GGA-PBEsol predicts that W2Ru3Co3 (P-6m2, No. 187) has a mean density of states in a window of roughly ±0.4 eV centred on EF of 0.931 states/eV per atom. r2SCAN+D3(BJ)+SOC predicts that a Sb-for-Bi substitution (Sb(Bi)) in Zr6Bi2As (P31m, No. 157) (1 of 6 replaced) has a mean density of states in a window of roughly ±0.4 eV centred on EF of 0.758 states/eV per atom.